DFT results

Ge at the Σ11 (113)[1$\bar{1}$0] STGB in bcc Mo, 0.99 nm² per solute atom | DFT-r2SCAN (remark: this method missed its lab check) | E$_{seg}$ at the most favorable segregation site, relative to a substitutional site in bulk Mo (negative if bound): -1.18 eV
Bi at the coincidence boundary between Mo (110) and TiN (001), interfacial solute density of one atom per 0.84 nm², 12:10 surface cells in coincidence at 26.2°, TiN side strained by -1.9% and -4.1% | DFT-PBEsol (remark: not checked against measurements; an idealized interface, with no sites tried inside the TiN) | E$_{seg}$ at the most favorable segregation site, relative to a substitutional site in bulk Mo (negative if bound): -1.26 eV